Simulation summary

crystal  space group  system  functional  remark  result
CHf2N4Ti3  #166  niobium replacing titanium (site 2 of 2), sublattice concentration 1/12  PBEsol  -  mean density of states in a window of roughly ±0.4 eV centred on E_F 0.350 states/eV per atom
tantalum digermanide  #180  (0001) facet, film thickness 6.8 Å  PBE  -  mean density of states in a window of roughly ±0.2 eV centred on E_F 0.663 states/eV per atom
WMo2S3Se3  Cm  sheet, 1 layer  optB88-vdW  doubtful  electron affinity (EA) 4.20 eV
NiRuSi2  #4  (100) facet, film thickness 9.1 Å  PBE  doubtful: it includes the strain energy of another functional's geometry  γ_surf 2.40 J/m^2
NbPO5  P4/nmm  (100) surface, 9.7 Å film  PBEsol  -  avg. NN distance r_NN 1.606 angstrom; distance between the top and bottom atomic planes of the slab 9.090 angstrom; shortest interatomic distance 1.466 angstrom
AlGa2InS6  #8  2D form, 2-layer slab  HSE06@PBE  doubtful  electron affinity (EA) 5.12 eV
SeTeZn2  #115  -  SevenNet-l3i5 (machine-learned potential)  -  atomic volume 26.5 Å³/atom
MoPt2-type Pt2V  #71  (001) facet, film thickness 8.4 Å  PBEsol  -  work function φ 5.30 eV